Calculated properties

Li2Al2SeSCl4 [C2] was studied in HSE06, where its theoretical band gap E_g equals 5.32 eV.